DFT results

- Li2AuGe (F-43m), +1.6% uniaxial strain along [001]: rSCAN density of states within about 0.2 eV of the Fermi level 0.248 states/eV per atom, mean Fermi velocity 9.995 10⁵ m/s
- ordered LiTa0.5Nb0.5O3 (R3), +1.6% uniaxial strain along [11-20]: GLLB-SC computed smallest direct gap 6.016 eV
- Hf3NbTi2N6 (C2/m): PBEsol formation energy -1.83 eV per atom
- ordered RuNiSi0.5Ge1.5 (Pm): PBEsol density 8.700 g/cm³, mean distance to the nearest neighbour 2.370 Å, lattice constant a 5.682 Å, lattice constant b 3.095 Å, lattice constant c 6.138 Å, β of the conventional cell 90.35 °